[RPBE] monoclinic Al3 Cu4 Te7 (C2, No. 5), (112)-oriented surface: RPBE-calculated hydrogen adsorption energy ΔE_H* = -0.06 eV, adsorption energy of CO calculated with the RPBE functional = -0.38 eV, energy of adsorption of H minus that of CO using the Hammer–Hansen–Nørskov revised PBE (RPBE) functional = 0.33 eV
[RPBE] tetragonal Au2 Cd4 Hg2 Pd3 (I4/mmm, No. 139), (001)-oriented surface: RPBE-calculated oxygen adsorption energy ΔE_O* = 2.30 eV, adsorption energy of OOH calculated with the RPBE functional = 4.03 eV, energy of adsorption of O minus that of OOH using the Hammer–Hansen–Nørskov revised PBE (RPBE) functional = -1.73 eV